Calculated properties

| Formula | Theory | Remark | log10 k_fwd (s⁻¹) at 200 °C | log10 k_fwd (s⁻¹) at 300 °C | log10 k_fwd (s⁻¹) at 400 °C | Base-10 logarithm of the per-site reverse rate constant in s⁻¹ at 300 °C and unit coverages |
|---|---|---|---|---|---|---|
| the reaction SiH2* → SiH* + H* on Si-terminated MnP-type RhSi(011) (axes b < a < c) | harmonic transition-state theory on rev-vdW-DF2 | this method missed its lab check on barriers; the saddle has no imaginary mode on a rigid slab | 8.1 | 8.9 | 9.5 | 9.2 |